| Formula | Symmetry | System | Functional | Remark | Result |
|---|---|---|---|---|---|
| Cr5NiSe8 | P2/m, #10 | on the lattice of Cr5NiS8 | DFT (PBEsol) | - | density of states within about 0.4 eV of the Fermi energy 0.659 states/eV per atom; near-EF spin polarization 5.46 %; maximum site-projected spin moment 2.249 μB |
| GaGe | F-43m, #216 | on the lattice of SnGe | DFT (r2SCAN) | without LO-TO splitting | ω_max(Γ) 125 cm-1 |
| MnGaGe | P4/nmm, #129 | +3.6% biaxial strain in the (001) plane | PBEsol+DMFT | - | largest persistent d-electron local moment in the paramagnet 1.887 μB; largest instantaneous d-shell magnetic moment 2.579 μB |
| HfVMoGa4 | I-4m2, #119 | - | LDA+SOC | - | ΔEf -0.36 eV per atom |